Calculated properties

Compound	Symmetry	Theory	Result
rhombohedral Cd₇S₃SeTe₃	No. 160	SevenNet-0 (machine-learned potential)	lowest zone-centre optic mode frequency (negative when imaginary) -26.27 cm-1
rhombohedral CaMgPH	No. 166	GGA-PBEsol	lowest zone-centre optic mode frequency (negative when imaginary) 126.9 cm-1; ε∞ (isotropic average) 7.103; mean long-wavelength refractive index 2.665; birefringence (ne − no) -0.077
LaYZn2Ga2	P-3m1	SevenNet-l3i5 (machine-learned potential)	lowest zone-centre optic mode frequency (negative when imaginary) 20.00 cm-1
cubic NaSrPbNbO₆	No. 216	MACE-MPA-0 (machine-learned potential)	lowest zone-centre optic mode frequency (negative when imaginary) -168.2 cm-1